First-principles data

1. asymmetric 85° grain boundary (3 2 -5)/(-2 1 -13) in D023 Al3Zr: r2SCAN + Landauer transport (remark: this method missed its lab check on pure metals' clean boundaries; a form of nearly equal energy has another resistance) specific resistance (resistance × area) 2.96 fΩ m², mean electron reflectance with the (3 2 -5) grain as the incident side 57.7 %, mean electron reflectance with the (-2 1 -13) grain as the incident side 48.5 %, conductance per area from the Landauer formula 0.1793 ×10¹⁵ S/m²